DFT results

At the PET-OMat-S (machine-learned potential) level, Zn substituting for In (4-fold site) in tetragonal InTe (I4/mcm) (1 in 16) shows an energy of substitution of 0.27 eV. According to BLYP, tetragonal CaTi₂Ir₂ (I4/mmm, No. 139) (remark: doubtful: it includes the strain energy of another functional's geometry) has an enthalpy of formation of -0.93 eV per atom. According to PET-OMAD-S+D3(BJ) (machine-learned potential), the (110) surface plane of tetragonal ordered Ga₀.₅Al₀.₅Sb (I4̄2d, No. 122) (8.7 Å film) has a surface energy of 0.81 J m-2. At the r2SCAN+rVV10 level, orthorhombic Ni₂In₃Bi (Fmm2, No. 42) shows a DOS within ~0.4 eV of EF of 0.467 states/eV per atom. At the DFT (LDA) level, tetragonal PdGaAl (I4mm, No. 107) (remark: doubtful: it includes the strain energy of another functional's geometry) shows an enthalpy of formation of -0.55 eV per atom. According to DFT-r2SCAN, the (001) surface plane of orthorhombic VCr₃ (Cmcm, No. 63) (6.0 Å film) has a DOS within ~0.2 eV of EF of 1.198 states/eV per atom. At the WC level, Zr4C2N (Cmmm) shows a theoretical band gap of 0.00 eV. According to DFT-r2SCAN, a substitutional Si impurity at the C site (site 1 of 3) in rhombohedral Ti₄MoC₅ (R3̄m, No. 166) (1 in 20) has a DOS within ~0.4 eV of EF of 0.265 states/eV per atom.